Simulation summary

lanthanum- and silicon-doped Pca2_1 HfO$_{2}$ with the two dopants on 6.25% and 3.12% of the cation sites respectively and 1.56% of the O sites vacant for charge compensation (σ = 0, Hf$_{29}$La$_{2}$SiO$_{63}$ SQS (one configuration), monodomain, direction 1 = longest axis, direction 3 = +P defined from the fluorite structure) was studied in DFT-LDA (remark: not checked against measurements; a more distorted form of the stress-free polar phase is lower), where its d$_{33}$ equals -2.6 pm/V, its d$_{31}$ equals -0.3 pm/V, its d$_{32}$ equals -1.8 pm/V, its d$_{15}$ equals 0.4 pm/V, its d$_{24}$ equals 10.4 pm/V and its clamped-film piezoelectric coefficient d33,f along c equals -3.41 pm/V. Within DFT (PBEsol), Te-doped polar orthorhombic ZrO$_{2}$ (Pca2₁) with Te on 12.5% of cation sites (σ = 0, Zr$_{28}$Te$_{4}$O$_{64}$ SQS (one configuration), monodomain, direction 1 = longest axis, direction 3 = +P defined from the fluorite structure) (remark: not checked against measurements) is found to have a d$_{33}$ of -0.8 pm/V, a d$_{31}$ of -3.3 pm/V, a d$_{32}$ of -2.1 pm/V, a d$_{15}$ of -4.9 pm/V, a d$_{24}$ of 8.5 pm/V and a clamped-film piezoelectric coefficient d33,f along c of -2.65 pm/V. AlN (wurtzite), Be content 25% and Si content 25% of cation sites (stress-free, Al$_{24}$Be$_{12}$Si$_{12}$N$_{48}$ SQS supercell, one configuration, monodomain) was studied in r2SCAN+rVV10 (remark: this method missed its lab check), where its d$_{33}$ equals 3.2 pm/V, its d$_{31}$ equals -1.2 pm/V, its d$_{15}$ equals -1.2 pm/V and its clamped-film piezoelectric coefficient d33,f along c equals 2.64 pm/V. wz-Al$_{0.67}$Sc$_{0.33}$N with a cation-site Ga concentration of 50% (stress-free, Ga$_{24}$Sc$_{16}$Al$_{8}$N$_{48}$ SQS supercell, one configuration, monodomain) was studied in HSE06 hybrid DFT (remark: the same calculation in r2SCAN+rVV10 missed its lab check), where its d$_{33}$ equals 12.9 pm/V, its d$_{31}$ equals -5.0 pm/V, its d$_{15}$ equals -2.8 pm/V and its clamped-film piezoelectric coefficient d33,f along c equals 7.68 pm/V. GaN (wurtzite), Zn content 12.5% and W content 4.17% of cation sites (stress-free, Ga$_{40}$Zn$_{6}$W$_{2}$N$_{48}$ SQS supercell, one configuration, monodomain) was studied in r2SCAN+rVV10 (remark: this method missed its lab check), where its d$_{33}$ equals 3.2 pm/V, its d$_{31}$ equals -1.6 pm/V, its d$_{15}$ equals -3.0 pm/V and its clamped-film piezoelectric coefficient d33,f along c equals 2.30 pm/V. Within HSE06 hybrid DFT, AlN (wurtzite), Mg content 12.5% and Si content 12.5% of cation sites (stress-free, Al$_{36}$Mg$_{6}$Si$_{6}$N$_{48}$ SQS supercell, one configuration, monodomain) (remark: the same calculation in r2SCAN+rVV10 missed its lab check) is found to have a d$_{33}$ of 5.7 pm/V, a d$_{31}$ of -2.3 pm/V, a d$_{15}$ of -2.8 pm/V and a clamped-film piezoelectric coefficient d33,f along c of 4.25 pm/V. ZrO$_{2}$:Al (Pca2₁, Al on 12.5% of cation sites, 3.12% of O sites vacant for charge balance), dopants filling adjacent (010) cation planes in turn (zero stress, Zr$_{28}$Al$_{4}$O$_{62}$ supercell, single domain, axis 1 ∥ long axis, axis 3 ∥ P (fluorite reference)) was studied in HSE06 hybrid DFT (remark: not checked against measurements; the polar phase is strongly distorted), where its d$_{33}$ equals -1.0 pm/V, its d$_{31}$ equals -0.5 pm/V, its d$_{32}$ equals -1.4 pm/V, its d$_{15}$ equals -4.4 pm/V, its d$_{24}$ equals 17.6 pm/V and its clamped-film piezoelectric coefficient d33,f along c equals -1.52 pm/V. Within HSE06 hybrid DFT, polar orthorhombic (Pca21) HfO2 with V on 6.25% of the cation sites and N on 3.12% of the anion sites (stress-free, one quasi-random Hf30V2O62N2 cell, single domain, axis 1 the long one and 3 along the polarization as counted from fluorite) (remark: not checked against measurements) is found to have a d$_{33}$ of -1.5 pm/V, a d$_{31}$ of -8.6 pm/V, a d$_{32}$ of -1.2 pm/V, a d$_{15}$ of -7.8 pm/V, a d$_{24}$ of 5.7 pm/V and a clamped-film piezoelectric coefficient d33,f along c of -3.64 pm/V. AlN (wurtzite), Be content 12.5% and Hf content 12.5% of cation sites (stress-free, Al$_{36}$Be$_{6}$Hf$_{6}$N$_{48}$ SQS supercell, one configuration, monodomain) was studied in DFT-LDA (remark: the same calculation in r2SCAN+rVV10 missed its lab check), where its d$_{33}$ equals 15.2 pm/V, its d$_{31}$ equals -5.8 pm/V, its d$_{15}$ equals -2.4 pm/V and its clamped-film piezoelectric coefficient d33,f along c equals 9.60 pm/V. Ni-doped polar orthorhombic HfO$_{2}$ (Pca2₁) with Ni on 6.25% of cation sites and charge-compensating vacancies on 3.12% of O sites (σ = 0, Hf$_{30}$Ni$_{2}$O$_{62}$ SQS (one configuration), monodomain, direction 1 = longest axis, direction 3 = +P defined from the fluorite structure) was studied in DFT (PBEsol) (remark: not checked against measurements), where its d$_{33}$ equals -1.1 pm/V, its d$_{31}$ equals -1.6 pm/V, its d$_{32}$ equals -1.9 pm/V, its d$_{15}$ equals -1.0 pm/V, its d$_{24}$ equals 8.1 pm/V and its clamped-film piezoelectric coefficient d33,f along c equals -2.28 pm/V. Within HSE06 hybrid DFT, wurtzite AlN with Ge on 12.5% of the cation sites and compensating vacancies on 4.17% of the cation sites (stress-free, one quasi-random Al40Ge6N48 cell, single domain) (remark: the same calculation in r2SCAN+rVV10 missed its lab check) is found to have a d$_{33}$ of 5.4 pm/V, a d$_{31}$ of -2.2 pm/V, a d$_{15}$ of -2.9 pm/V and a clamped-film piezoelectric coefficient d33,f along c of 4.21 pm/V. Within r2SCAN meta-GGA, polar orthorhombic (Pca21) ZrO2 with Ta on 3.12% of the cation sites and N on 1.56% of the anion sites (stress-free, one quasi-random Zr31TaO63N cell, single domain, axis 1 the long one and 3 along the polarization as counted from fluorite) (remark: not checked against measurements) is found to have a d$_{33}$ of -1.7 pm/V, a d$_{31}$ of -4.4 pm/V, a d$_{32}$ of -3.0 pm/V, a d$_{15}$ of -4.1 pm/V, a d$_{24}$ of 8.8 pm/V and a clamped-film piezoelectric coefficient d33,f along c of -3.83 pm/V. Within DFT-LDA, AlN (wurtzite), Ca content 4.17% and Ge content 4.17% of cation sites (stress-free, Al$_{44}$Ca$_{2}$Ge$_{2}$N$_{48}$ SQS supercell, one configuration, monodomain) (remark: the same calculation in r2SCAN+rVV10 missed its lab check) is found to have a d$_{33}$ of 6.4 pm/V, a d$_{31}$ of -2.7 pm/V, a d$_{15}$ of -3.6 pm/V and a clamped-film piezoelectric coefficient d33,f along c of 4.65 pm/V. wurtzite AlN with Zn on 12.5% of the cation sites and Hf on 12.5% of the cation sites (stress-free, one quasi-random Al36Zn6Hf6N48 cell, single domain) was studied in HSE06 hybrid DFT (remark: the same calculation in r2SCAN+rVV10 missed its lab check), where its d$_{33}$ equals 12.3 pm/V, its d$_{31}$ equals -4.6 pm/V, its d$_{15}$ equals -2.7 pm/V and its clamped-film piezoelectric coefficient d33,f along c equals 8.10 pm/V. Within r2SCAN meta-GGA, w-GaN with mutually compensating cation and nitrogen vacancies (2.08% and 2.08% of the respective sublattices) (unstrained single-domain Ga$_{47}$N$_{47}$ supercell) (remark: not checked against measurements) is found to have a d$_{33}$ of 2.7 pm/V, a d$_{31}$ of -1.5 pm/V, a d$_{15}$ of -3.3 pm/V and a clamped-film piezoelectric coefficient d33,f along c of 1.96 pm/V. wz-GaN with a cation-site Sc concentration of 4.17% (stress-free, Ga$_{46}$Sc$_{2}$N$_{48}$ SQS supercell, one configuration, monodomain) was studied in r2SCAN meta-GGA (remark: the same calculation in r2SCAN+rVV10 missed its lab check), where its d$_{33}$ equals 2.9 pm/V, its d$_{31}$ equals -1.5 pm/V, its d$_{15}$ equals -3.0 pm/V and its clamped-film piezoelectric coefficient d33,f along c equals 2.15 pm/V. Al$_{0.67}$Sc$_{0.33}$N (wurtzite), Zn content 4.17% and Ti content 4.17% of cation sites (stress-free, Al$_{28}$Sc$_{16}$Ti$_{2}$Zn$_{2}$N$_{48}$ SQS supercell, one configuration, monodomain) was studied in DFT (PBEsol) (remark: the same calculation in r2SCAN+rVV10 missed its lab check), where its d$_{33}$ equals 39.3 pm/V, its d$_{31}$ equals -13.8 pm/V, its d$_{15}$ equals -2.5 pm/V and its clamped-film piezoelectric coefficient d33,f along c equals 17.35 pm/V. Within DFT (PBEsol), wz-AlN with a cation-site Er concentration of 41.7% (stress-free, Al$_{28}$Er$_{20}$N$_{48}$ SQS supercell, one configuration, monodomain) (remark: the same calculation in r2SCAN+rVV10 missed its lab check) is found to have a d$_{33}$ of 28.3 pm/V, a d$_{31}$ of -11.7 pm/V, a d$_{15}$ of -4.8 pm/V and a clamped-film piezoelectric coefficient d33,f along c of 12.57 pm/V. Within r2SCAN meta-GGA, wurtzite AlN in which Be replaces 2.08% of the cations and O replaces 2.08% of the anions (stress-free, Al$_{47}$BeN$_{47}$O SQS supercell, one configuration, monodomain) (remark: the same calculation in r2SCAN+rVV10 missed its lab check) is found to have a d$_{33}$ of 4.9 pm/V, a d$_{31}$ of -2.0 pm/V, a d$_{15}$ of -2.3 pm/V and a clamped-film piezoelectric coefficient d33,f along c of 3.86 pm/V. ZrO$_{2}$ in the polar orthorhombic Pca2_1 structure with Nb replacing 12.5% of the cations and 3.12% of the cation sites left empty for charge compensation (σ = 0, Zr$_{27}$Nb$_{4}$O$_{64}$ SQS (one configuration), monodomain, direction 1 = longest axis, direction 3 = +P defined from the fluorite structure) was studied in r2SCAN meta-GGA (remark: not checked against measurements), where its d$_{33}$ equals -2.5 pm/V, its d$_{31}$ equals -11.2 pm/V, its d$_{32}$ equals -4.5 pm/V, its d$_{15}$ equals -6.4 pm/V, its d$_{24}$ equals 6.9 pm/V and its clamped-film piezoelectric coefficient d33,f along c equals -5.91 pm/V. Within r2SCAN+rVV10, w-AlN with 2.08% of the anion sites occupied by C and 2.08% by O (unstrained single-domain Al$_{48}$CN$_{46}$O supercell) (remark: this method missed its lab check) is found to have a d$_{33}$ of 5.0 pm/V, a d$_{31}$ of -2.1 pm/V, a d$_{15}$ of -2.4 pm/V and a clamped-film piezoelectric coefficient d33,f along c of 3.76 pm/V. wz-Al$_{0.67}$Sc$_{0.33}$N with a cation-site In concentration of 8.33% (stress-free, Al$_{28}$Sc$_{16}$In$_{4}$N$_{48}$ SQS supercell, one configuration, monodomain) was studied in DFT (PBEsol) (remark: the same calculation in r2SCAN+rVV10 missed its lab check), where its d$_{33}$ equals 25.2 pm/V, its d$_{31}$ equals -9.3 pm/V, its d$_{15}$ equals -3.2 pm/V and its clamped-film piezoelectric coefficient d33,f along c equals 12.77 pm/V. Within DFT-LDA, polar orthorhombic (Pca21) Hf$_{0.5}$Zr$_{0.5}$O$_{2}$ with Y on 3.12% of the cation sites and Ta on 3.12% of the cation sites (σ = 0, Hf$_{15}$Zr$_{15}$YTaO$_{64}$ SQS (one configuration), monodomain, direction 1 = longest axis, direction 3 = +P defined from the fluorite structure) (remark: not checked against measurements) is found to have a d$_{33}$ of -3.1 pm/V, a d$_{31}$ of -1.3 pm/V, a d$_{32}$ of -2.2 pm/V, a d$_{15}$ of -1.8 pm/V, a d$_{24}$ of 8.3 pm/V and a clamped-film piezoelectric coefficient d33,f along c of -4.29 pm/V. C-doped polar orthorhombic ZrO$_{2}$ (Pca2₁) with C on 6.25% of cation sites (σ = 0, Zr$_{30}$C$_{2}$O$_{64}$ SQS (one configuration), monodomain, direction 1 = longest axis, direction 3 = +P defined from the fluorite structure) was studied in r2SCAN+rVV10 (remark: not checked against measurements), where its d$_{33}$ equals -0.8 pm/V, its d$_{31}$ equals -2.5 pm/V, its d$_{32}$ equals -2.6 pm/V, its d$_{15}$ equals -2.5 pm/V, its d$_{24}$ equals 7.7 pm/V and its clamped-film piezoelectric coefficient d33,f along c equals -2.38 pm/V. wz-AlN with a cation-site Er concentration of 50% (stress-free, Al$_{24}$Er$_{24}$N$_{48}$ SQS supercell, one configuration, monodomain) was studied in HSE06 hybrid DFT (remark: the same calculation in r2SCAN+rVV10 missed its lab check), where its d$_{33}$ equals 34.0 pm/V, its d$_{31}$ equals -13.8 pm/V, its d$_{15}$ equals -2.8 pm/V and its clamped-film piezoelectric coefficient d33,f along c equals 15.10 pm/V. polar orthorhombic (Pca21) ZrO2 with Al on 6.25% of the cation sites, Gd on 6.25% of the cation sites and compensating vacancies on 3.12% of the O sites (stress-free, one quasi-random Zr28Al2Gd2O62 cell, single domain, axis 1 the long one and 3 along the polarization as counted from fluorite) was studied in DFT-LDA (remark: not checked against measurements; a more distorted form of the stress-free polar phase is lower), where its d$_{33}$ equals -6.3 pm/V, its d$_{31}$ equals -0.9 pm/V, its d$_{32}$ equals -1.9 pm/V, its d$_{15}$ equals -2.3 pm/V, its d$_{24}$ equals 12.1 pm/V and its clamped-film piezoelectric coefficient d33,f along c equals -7.19 pm/V. Within r2SCAN+rVV10, wurtzite Al$_{0.67}$Sc$_{0.33}$N in which Mg replaces 8.33% of the cations and O replaces 8.33% of the anions (stress-free, Al$_{28}$Sc$_{16}$Mg$_{4}$N$_{44}$O$_{4}$ SQS supercell, one configuration, monodomain) (remark: this method missed its lab check) is found to have a d$_{33}$ of 33.8 pm/V, a d$_{31}$ of -11.9 pm/V, a d$_{15}$ of -2.2 pm/V and a clamped-film piezoelectric coefficient d33,f along c of 16.28 pm/V. Within DFT (PBEsol), wz-AlN with a cation-site B concentration of 16.7% (stress-free, Al$_{40}$B$_{8}$N$_{48}$ SQS supercell, one configuration, monodomain) (remark: the same calculation in r2SCAN+rVV10 missed its lab check) is found to have a d$_{33}$ of 4.9 pm/V, a d$_{31}$ of -2.0 pm/V, a d$_{15}$ of -1.8 pm/V and a clamped-film piezoelectric coefficient d33,f along c of 3.61 pm/V. Within HSE06 hybrid DFT, wz-Ga$_{0.75}$Sc$_{0.25}$N with a cation-site Al concentration of 16.7% (stress-free, Ga$_{28}$Sc$_{12}$Al$_{8}$N$_{48}$ SQS supercell, one configuration, monodomain) (remark: the same calculation in r2SCAN+rVV10 missed its lab check) is found to have a d$_{33}$ of 9.3 pm/V, a d$_{31}$ of -3.6 pm/V, a d$_{15}$ of -2.9 pm/V and a clamped-film piezoelectric coefficient d33,f along c of 6.03 pm/V. Within DFT (PBEsol), polar orthorhombic (Pca21) Hf0.5Zr0.5O2 with Ta on 6.25% of the cation sites and N on 3.12% of the anion sites (stress-free, one quasi-random Hf15Zr15Ta2O62N2 cell, single domain, axis 1 the long one and 3 along the polarization as counted from fluorite) (remark: not checked against measurements) is found to have a d$_{33}$ of -1.8 pm/V, a d$_{31}$ of -2.9 pm/V, a d$_{32}$ of -2.3 pm/V, a d$_{15}$ of -3.5 pm/V, a d$_{24}$ of 8.7 pm/V and a clamped-film piezoelectric coefficient d33,f along c of -3.45 pm/V. Within HSE06 hybrid DFT, polar orthorhombic (Pca21) Hf0.25Zr0.75O2 (stress-free, one quasi-random Zr24Hf8O64 cell, single domain, axis 1 the long one and 3 along the polarization as counted from fluorite) (remark: not checked against measurements) is found to have a d$_{33}$ of -1.7 pm/V, a d$_{31}$ of -4.1 pm/V, a d$_{32}$ of -2.2 pm/V, a d$_{15}$ of -3.7 pm/V, a d$_{24}$ of 6.7 pm/V and a clamped-film piezoelectric coefficient d33,f along c of -3.43 pm/V. Within HSE06 hybrid DFT, wz-GaN with a cation-site In concentration of 16.7% (stress-free, Ga$_{40}$In$_{8}$N$_{48}$ SQS supercell, one configuration, monodomain) (remark: the same calculation in r2SCAN+rVV10 missed its lab check) is found to have a d$_{33}$ of 3.2 pm/V, a d$_{31}$ of -1.7 pm/V, a d$_{15}$ of -3.5 pm/V and a clamped-film piezoelectric coefficient d33,f along c of 2.35 pm/V.